Relaxed structures from a DFT study of Te on Sb's site at the Sb core of the 90° Shockley partial in AlSb (F-43m)

They can include metastable forms and reference structures, such as a clean host or a free molecule. Learned potentials proposed many of the starting structures, and made any amorphous part.

The defect in the dipole's cell (Al288Sb287Te, charge -1), relaxed in r2SCAN:
576
Lattice="21.3824 -21.4636 0.0156 23.9224 21.4636 -0.0279 0 0 17.4789" pbc="T T T"
Sb 22.246 -18.342 0.03
Al 24.744 -17.442 0.026
Sb 24.63 -14.766 0.015
Sb 17.069 -14.749 0.027
Al 19.597 -13.853 0.025
Sb 11.959 -11.181 0.03
Sb 19.561 -11.17 0.016
Al 22.088 -10.281 0.009
Sb 22.123 -7.6 0.006
Al 32.083 -6.822 0.008
Al 9.371 -6.671 0.024
Al 17.093 -6.69 0.003
Al 24.647 -6.702 -0.001
Sb 32.102 -4.174 -0.004
Sb 9.278 -3.991 0.027
Al 4.172 -3.123 0.025
Al 19.792 -3.123 -0.003
Sb 41.539 -0.456 0.036
Al 1.235 0.45 0.043
Sb 23.033 3.128 -0.009
Sb 38.584 3.082 0.039
Al 25.573 4.035 -0.011
Al 41.101 4.031 0.018
Al 18.131 4.089 -0.003
Sb 33.34 6.621 0.025
Sb 18.203 6.744 0.001
Sb 25.692 6.712 -0.005
Al 20.703 7.627 -0.005
Al 28.231 7.593 0.001
Al 35.879 7.569 0.016
Sb 20.723 10.294 0.003
Sb 28.268 10.276 0.002
Al 15.712 11.141 0.017
Al 23.228 11.193 -0.004
Al 30.802 11.168 0.016
Sb 23.183 13.868 0
Sb 30.772 13.855 0.003
Al 18.153 14.743 0.018
Al 25.695 14.761 -0.003
Sb 25.58 17.436 -0.005
Al 20.511 18.339 0.014
Sb 39.421 -4.051 0.058
Al 34.588 -3.333 0.107
Te 34.315 -0.693 0.083
Sb 3.787 -0.456 0.105
Al 8.665 0.429 0.069
Al 33.319 3.906 0.064
Sb 15.676 13.802 0.054
Al 38.964 0.397 0.165
Al 15.098 0.677 0.317
Al 12.735 0.664 1.404
Sb 13.323 -3.892 2.023
Al 13.261 -6.597 2.122
Al 26.479 0.46 2.099
Sb 11.945 3.173 2.058
Al 7.07 4.074 2.146
Al 14.389 4.153 2.146
Al 9.479 7.632 2.119
Sb 18.487 -18.325 2.219
Al 20.997 -17.424 2.216
Sb 20.874 -14.749 2.205
Sb 28.368 -14.727 2.172
Al 15.759 -13.886 2.213
Al 23.386 -13.859 2.198
Sb 15.752 -11.182 2.198
Sb 23.341 -11.182 2.191
Sb 30.83 -11.18 2.161
Al 33.351 -10.354 2.175
Al 18.292 -10.277 2.202
Al 25.849 -10.281 2.188
Al 10.697 -10.237 2.217
Sb 33.335 -7.709 2.174
Sb 18.331 -7.587 2.204
Sb 25.873 -7.608 2.183
Sb 10.708 -7.522 2.206
Al 20.875 -6.7 2.193
Al 28.385 -6.727 2.174
Sb 28.485 -4.051 2.169
Sb 5.493 -3.998 2.217
Sb 21.01 -4.019 2.196
Al 30.994 -3.171 2.181
Al 15.968 -3.066 2.159
Al 23.556 -3.111 2.176
Al 38.222 -3.044 2.242
Sb 31.372 -0.501 2.162
Sb 23.913 -0.444 2.161
Al 19.043 0.448 2.21
Al 42.803 0.467 2.186
Sb 4.61 3.113 2.193
Sb 19.299 3.123 2.182
Sb 26.845 3.125 2.161
Al 37.224 3.89 2.225
Al 21.808 4.033 2.18
Al 29.431 3.983 2.165
Sb 37.143 6.612 2.197
Sb 21.927 6.709 2.18
Sb 29.513 6.676 2.176
Sb 14.455 6.795 2.178
Al 32.073 7.543 2.218
Al 16.964 7.62 2.184
Al 24.442 7.617 2.179
Sb 16.97 10.277 2.195
Sb 24.482 10.295 2.183
Sb 32.096 10.257 2.198
Al 19.465 11.18 2.185
Al 27.005 11.193 2.184
Sb 19.419 13.848 2.189
Sb 26.977 13.875 2.185
Al 21.913 14.752 2.185
Al 29.504 14.783 2.19
Sb 21.793 17.422 2.182
Al 24.283 18.329 2.178
Sb 23.941 21.001 2.186
Al 35.807 -6.772 2.251
Sb 35.791 -4.106 2.326
Al 8.019 -3.043 2.251
Sb 37.574 -0.463 2.276
Sb 16.55 -0.447 2.252
Al 5.107 0.457 2.265
Sb 34.591 2.976 2.269
Sb 7.709 -0.369 2.419
Al 33.971 0.357 2.519
Sb 12.774 -0.404 3.936
Al 39.075 0.426 4.245
Sb 14.505 -7.519 4.344
Sb 32.092 -4.259 4.338
Al 27.295 -3.131 4.349
Al 12.165 -3.001 4.267
Sb 27.589 -0.46 4.327
Al 30.1 0.442 4.265
Sb 15.557 3.114 4.309
Al 25.585 4.035 4.346
Al 10.742 4.118 4.269
Sb 10.726 6.775 4.291
Sb 22.256 -18.336 4.4
Al 24.756 -17.436 4.396
Sb 24.632 -14.764 4.383
Sb 17.081 -14.746 4.39
Al 19.606 -13.853 4.388
Al 27.13 -13.868 4.372
Sb 11.96 -11.189 4.395
Sb 19.569 -11.174 4.381
Sb 27.077 -11.201 4.368
Al 22.094 -10.284 4.376
Al 29.581 -10.329 4.351
Al 14.487 -10.231 4.372
Sb 29.572 -7.676 4.356
Sb 22.128 -7.607 4.371
Al 32.092 -6.891 4.358
Al 17.069 -6.656 4.386
Al 24.646 -6.702 4.366
Al 9.452 -6.544 4.395
Sb 39.468 -4.06 4.381
Sb 17.167 -3.967 4.393
Sb 24.773 -4.027 4.359
Sb 9.482 -3.812 4.4
Al 4.145 -3.134 4.392
Al 19.757 -3.103 4.376
Sb 3.783 -0.462 4.389
Sb 41.623 -0.452 4.375
Sb 20.149 -0.442 4.447
Al 15.274 0.427 4.409
Al 1.256 0.458 4.378
Al 22.704 0.461 4.378
Sb 23.045 3.129 4.36
Sb 30.675 3.077 4.378
Sb 38.604 3.095 4.395
Sb 8.247 3.255 4.363
Al 18.057 4.014 4.358
Al 41.116 4.039 4.372
Sb 33.338 6.597 4.419
Sb 18.17 6.689 4.365
Sb 25.706 6.718 4.356
Al 13.22 7.646 4.36
Al 20.675 7.594 4.362
Al 28.245 7.611 4.354
Al 35.878 7.559 4.381
Sb 13.212 10.294 4.364
Sb 20.707 10.267 4.364
Sb 28.293 10.303 4.362
Al 15.721 11.147 4.377
Al 23.213 11.176 4.368
Al 30.832 11.216 4.371
Sb 15.695 13.802 4.394
Sb 23.173 13.851 4.368
Sb 30.839 13.925 4.367
Al 18.174 14.738 4.374
Al 25.682 14.749 4.368
Sb 25.561 17.423 4.365
Al 20.551 18.339 4.372
Al 34.522 -3.313 4.542
Al 33.319 3.873 4.459
Al 8.827 0.664 4.703
Sb 34.098 -0.692 5.061
Al 11.187 0.653 5.785
Sb 31.421 -0.663 6.285
Sb 11.918 3.166 6.435
Sb 30.834 -11.183 6.535
Al 28.379 -6.753 6.543
Al 13.256 -6.597 6.55
Sb 28.457 -4.087 6.538
Sb 21.019 -4.026 6.547
Sb 13.312 -3.888 6.542
Al 30.975 -3.285 6.509
Al 23.561 -3.116 6.544
Sb 38.003 -0.481 6.495
Al 26.441 0.484 6.521
Al 42.848 0.474 6.544
Sb 19.273 3.115 6.548
Sb 26.823 3.145 6.54
Al 14.41 4.04 6.507
Al 21.796 4.02 6.54
Al 29.39 4.032 6.529
Sb 14.441 6.708 6.525
Sb 21.92 6.7 6.546
Sb 29.496 6.713 6.548
Al 9.485 7.622 6.492
Al 16.942 7.594 6.547
Al 24.44 7.603 6.542
Sb 24.477 10.282 6.549
Al 19.463 11.155 6.549
Al 27.001 11.175 6.548
Sb 19.428 13.821 6.545
Sb 26.966 13.855 6.55
Al 29.49 14.755 6.547
Sb 18.478 -18.326 6.591
Al 20.994 -17.43 6.588
Sb 20.87 -14.752 6.578
Sb 28.367 -14.72 6.573
Al 23.384 -13.864 6.571
Al 15.802 -13.839 6.571
Sb 15.771 -11.15 6.553
Sb 23.337 -11.187 6.564
Al 18.309 -10.267 6.563
Al 25.845 -10.289 6.551
Al 33.343 -10.326 6.563
Al 10.696 -10.238 6.576
Sb 33.338 -7.677 6.566
Sb 18.346 -7.587 6.554
Sb 25.865 -7.619 6.551
Sb 10.706 -7.525 6.576
Al 35.845 -6.836 6.612
Al 20.885 -6.701 6.555
Sb 5.467 -4.032 6.567
Al 38.244 -3.165 6.566
Al 7.98 -3.067 6.566
Al 15.924 -3.033 6.601
Sb 23.922 -0.451 6.553
Al 4.894 0.447 6.619
Al 18.83 0.456 6.616
Sb 4.604 3.124 6.57
Al 37.306 4.011 6.582
Al 7.074 4.083 6.576
Sb 37.199 6.699 6.566
Al 32.055 7.577 6.571
Sb 16.961 10.259 6.558
Sb 32.089 10.28 6.559
Al 21.919 14.748 6.556
Sb 21.809 17.422 6.555
Al 24.3 18.336 6.558
Sb 24.007 21.016 6.563
Sb 35.826 -4.188 6.664
Sb 7.382 -0.446 6.662
Sb 34.764 3.071 6.668
Sb 16.22 -0.362 6.768
Al 35.551 0.492 6.954
Sb 11.151 -0.432 8.3
Al 11.794 -3.03 8.63
Sb 27.748 -0.45 8.635
Al 30.34 0.455 8.552
Al 10.753 4.1 8.633
Al 27.127 -13.819 8.745
Sb 27.092 -11.155 8.738
Al 14.498 -10.26 8.742
Al 22.091 -10.278 8.748
Al 29.605 -10.285 8.719
Sb 14.538 -7.566 8.712
Sb 22.124 -7.598 8.745
Sb 29.622 -7.618 8.727
Al 32.135 -6.757 8.743
Al 17.092 -6.688 8.742
Al 24.648 -6.7 8.736
Sb 32.197 -4.083 8.734
Sb 39.477 -4.119 8.733
Sb 17.223 -4.012 8.735
Sb 24.779 -4.019 8.731
Al 19.788 -3.122 8.736
Al 27.307 -3.112 8.713
Sb 20.163 -0.46 8.732
Sb 41.674 -0.464 8.738
Al 39.163 0.44 8.674
Al 22.688 0.466 8.716
Sb 8.309 3.118 8.729
Sb 23.029 3.132 8.73
Sb 30.701 3.112 8.686
Sb 15.641 3.263 8.728
Al 25.569 4.04 8.725
Al 18.13 4.091 8.734
Sb 18.202 6.747 8.734
Sb 25.689 6.716 8.734
Sb 10.717 6.754 8.674
Al 13.223 7.6 8.708
Al 20.703 7.627 8.733
Al 28.228 7.599 8.738
Al 35.877 7.578 8.745
Sb 13.216 10.251 8.714
Sb 20.721 10.294 8.74
Sb 28.265 10.281 8.741
Al 23.229 11.189 8.737
Al 30.801 11.169 8.749
Sb 23.185 13.863 8.742
Sb 30.771 13.856 8.741
Al 18.184 14.685 8.733
Al 25.697 14.757 8.74
Sb 25.585 17.432 8.742
Al 20.551 18.317 8.742
Sb 22.256 -18.337 8.776
Al 24.753 -17.435 8.769
Sb 24.639 -14.757 8.756
Sb 17.074 -14.742 8.764
Al 19.603 -13.849 8.763
Sb 11.959 -11.174 8.767
Sb 19.564 -11.167 8.755
Al 9.37 -6.669 8.764
Sb 9.276 -3.99 8.767
Al 4.177 -3.126 8.771
Al 8.661 0.428 8.812
Al 1.263 0.456 8.81
Sb 38.597 3.088 8.773
Al 33.314 3.945 8.786
Al 41.118 4.041 8.755
Sb 33.331 6.649 8.757
Al 15.72 11.121 8.751
Sb 15.695 13.777 8.786
Al 34.721 -3.284 8.896
Sb 3.805 -0.457 8.861
Al 15.099 0.675 9.056
Sb 35.269 -0.676 9.397
Al 12.736 0.662 10.143
Sb 37.868 -0.655 10.734
Sb 13.323 -3.89 10.762
Sb 31.303 -0.5 10.803
Al 26.472 0.466 10.832
Sb 11.945 3.171 10.797
Sb 20.874 -14.748 10.945
Sb 28.367 -14.728 10.912
Al 15.756 -13.888 10.948
Al 23.387 -13.857 10.938
Sb 15.749 -11.184 10.936
Sb 23.343 -11.181 10.929
Sb 30.827 -11.183 10.9
Al 33.347 -10.365 10.91
Al 18.29 -10.278 10.941
Al 25.852 -10.278 10.926
Sb 33.334 -7.72 10.91
Sb 18.329 -7.588 10.943
Sb 25.877 -7.606 10.919
Sb 10.708 -7.519 10.945
Al 20.873 -6.701 10.931
Al 28.39 -6.723 10.907
Al 13.261 -6.595 10.862
Sb 21.008 -4.019 10.933
Sb 28.487 -4.046 10.898
Al 38.259 -3.296 10.938
Al 31 -3.179 10.906
Al 15.969 -3.064 10.9
Al 23.552 -3.11 10.912
Sb 23.909 -0.443 10.897
Al 42.799 0.475 10.943
Sb 4.612 3.113 10.937
Sb 19.299 3.126 10.922
Sb 26.84 3.13 10.898
Al 37.187 3.893 10.941
Al 21.808 4.036 10.922
Al 29.423 3.994 10.902
Al 7.071 4.074 10.887
Al 14.39 4.15 10.886
Sb 37.135 6.614 10.927
Sb 21.925 6.713 10.923
Sb 29.509 6.685 10.915
Sb 14.456 6.792 10.917
Al 9.477 7.629 10.857
Al 16.967 7.613 10.924
Al 24.442 7.616 10.922
Sb 16.974 10.268 10.937
Sb 24.48 10.295 10.927
Sb 32.093 10.269 10.936
Al 19.468 11.17 10.929
Al 27.004 11.191 10.928
Sb 19.423 13.837 10.937
Sb 26.976 13.873 10.931
Al 21.917 14.744 10.93
Al 29.504 14.779 10.932
Sb 21.797 17.416 10.931
Al 24.287 18.328 10.925
Sb 23.937 21.001 10.943
Sb 18.491 -18.322 10.961
Al 21.004 -17.422 10.959
Al 10.696 -10.233 10.955
Al 35.83 -6.872 11.01
Sb 5.494 -4.001 10.963
Al 8.02 -3.044 10.994
Sb 16.552 -0.445 10.993
Al 5.11 0.457 11.021
Al 19.045 0.451 10.953
Sb 34.533 3.041 11.021
Al 32.065 7.561 10.954
Sb 35.8 -4.226 11.104
Sb 7.711 -0.371 11.166
Al 33.759 0.46 11.249
Sb 12.776 -0.404 12.676
Al 12.166 -3.001 13.008
Al 30.101 0.445 12.968
Al 10.743 4.115 13.008
Sb 10.724 6.77 13.029
Sb 22.256 -18.338 13.144
Al 24.756 -17.437 13.137
Sb 17.066 -14.758 13.129
Sb 24.629 -14.766 13.123
Al 19.597 -13.862 13.127
Al 27.128 -13.87 13.112
Sb 11.961 -11.186 13.133
Sb 19.563 -11.181 13.119
Sb 27.073 -11.204 13.107
Al 22.089 -10.289 13.114
Al 29.577 -10.333 13.089
Al 14.487 -10.23 13.111
Sb 29.565 -7.679 13.092
Sb 22.125 -7.611 13.108
Sb 14.506 -7.518 13.083
Al 32.086 -6.901 13.091
Al 17.07 -6.656 13.126
Al 24.644 -6.704 13.1
Al 9.453 -6.546 13.136
Sb 32.08 -4.268 13.068
Sb 17.169 -3.967 13.133
Sb 24.769 -4.028 13.092
Sb 9.485 -3.813 13.141
Al 4.141 -3.135 13.137
Al 19.76 -3.102 13.116
Al 27.291 -3.128 13.079
Sb 3.767 -0.464 13.139
Sb 27.588 -0.456 13.055
Sb 41.485 -0.46 13.061
Al 38.898 0.449 13.065
Al 1.233 0.454 13.141
Al 22.714 0.459 13.122
Sb 15.557 3.114 13.05
Sb 23.047 3.128 13.101
Sb 30.667 3.083 13.111
Sb 38.56 3.113 13.117
Sb 8.248 3.253 13.103
Al 18.058 4.014 13.1
Al 25.588 4.032 13.091
Al 41.104 4.025 13.107
Sb 18.171 6.689 13.109
Sb 25.707 6.715 13.099
Al 13.218 7.64 13.098
Al 20.674 7.597 13.108
Al 28.247 7.607 13.101
Al 35.875 7.563 13.12
Sb 13.208 10.285 13.101
Sb 20.704 10.272 13.116
Sb 28.294 10.299 13.106
Al 15.725 11.112 13.13
Al 23.211 11.177 13.113
Al 30.832 11.216 13.116
Sb 23.168 13.853 13.119
Sb 30.84 13.923 13.109
Al 18.174 14.707 13.132
Al 25.679 14.749 13.113
Sb 25.555 17.423 13.115
Al 20.533 18.335 13.109
Sb 39.463 -4.089 13.167
Sb 20.155 -0.441 13.188
Al 15.276 0.427 13.151
Al 33.291 3.931 13.212
Sb 33.325 6.638 13.165
Sb 15.704 13.759 13.167
Al 34.506 -3.313 13.256
Al 8.832 0.663 13.445
Sb 33.991 -0.689 13.666
Al 11.191 0.653 14.526
Sb 31.369 -0.678 15.012
Al 30.95 -3.311 15.244
Sb 11.919 3.167 15.176
Al 14.411 4.041 15.248
Al 9.483 7.616 15.23
Sb 18.456 -18.335 15.328
Al 20.978 -17.44 15.324
Sb 20.858 -14.761 15.317
Sb 28.364 -14.723 15.312
Al 23.374 -13.872 15.31
Al 15.799 -13.843 15.315
Sb 15.77 -11.153 15.292
Sb 23.328 -11.194 15.302
Sb 30.828 -11.19 15.273
Al 18.308 -10.27 15.303
Al 25.837 -10.297 15.289
Al 33.338 -10.336 15.3
Al 10.698 -10.242 15.319
Sb 33.319 -7.689 15.305
Sb 18.347 -7.589 15.293
Sb 25.852 -7.626 15.287
Sb 10.708 -7.528 15.316
Al 28.364 -6.761 15.278
Al 20.887 -6.702 15.293
Al 13.257 -6.598 15.29
Sb 28.432 -4.095 15.271
Sb 5.468 -4.034 15.307
Sb 21.023 -4.026 15.286
Sb 13.314 -3.889 15.281
Al 38.202 -3.17 15.338
Al 7.981 -3.068 15.306
Al 23.566 -3.117 15.284
Al 15.926 -3.033 15.341
Sb 23.939 -0.454 15.295
Sb 37.92 -0.49 15.333
Al 26.467 0.474 15.275
Al 42.708 0.451 15.294
Sb 4.605 3.123 15.31
Sb 19.274 3.114 15.289
Sb 26.827 3.138 15.284
Al 21.798 4.018 15.281
Al 29.395 4.015 15.283
Al 37.285 4.012 15.34
Al 7.074 4.081 15.315
Sb 14.44 6.709 15.266
Sb 21.921 6.698 15.288
Sb 29.5 6.7 15.293
Sb 37.194 6.699 15.306
Al 16.943 7.589 15.294
Al 24.441 7.601 15.284
Al 32.053 7.58 15.332
Sb 16.962 10.252 15.316
Sb 24.478 10.28 15.291
Sb 32.089 10.282 15.308
Al 19.457 11.166 15.302
Al 27.002 11.173 15.29
Sb 19.415 13.837 15.321
Sb 26.967 13.853 15.291
Al 21.906 14.759 15.301
Al 29.491 14.754 15.288
Sb 21.782 17.437 15.306
Al 24.277 18.342 15.298
Sb 23.911 21.016 15.294
Al 35.822 -6.839 15.353
Sb 35.783 -4.186 15.391
Sb 7.383 -0.447 15.4
Al 4.896 0.446 15.356
Al 18.833 0.455 15.357
Sb 34.744 3.08 15.387
Sb 16.222 -0.362 15.509
Al 35.457 0.48 15.512
Sb 11.154 -0.432 17.039
Al 11.795 -3.031 17.369
Sb 27.775 -0.457 17.396
Al 30.394 0.411 17.353
Sb 30.709 3.082 17.437
Al 10.754 4.103 17.372
Sb 10.717 6.756 17.414
Al 13.222 7.605 17.449
Al 27.117 -13.833 17.483
Sb 27.074 -11.174 17.478
Al 14.498 -10.263 17.483
Al 29.584 -10.314 17.458
Sb 29.577 -7.657 17.466
Sb 14.538 -7.569 17.452
Sb 17.225 -4.013 17.474
Sb 24.78 -4.022 17.473
Al 27.309 -3.114 17.461
Sb 20.169 -0.462 17.471
Al 22.697 0.461 17.456
Sb 8.311 3.118 17.468
Sb 15.64 3.265 17.469
Sb 13.213 10.257 17.455
